Calculated properties

At the DFT (r2SCAN) level, oxygen in an interstitial position in Zr2BN in Cmcm, orthorhombic shows an interstitial oxygen binding energy of 3.46 eV, a V(host + one O atom) − V(host) of 3.8 Å3 and a change in total magnetic moment of the cell on adding one O atom of 0.00 μB.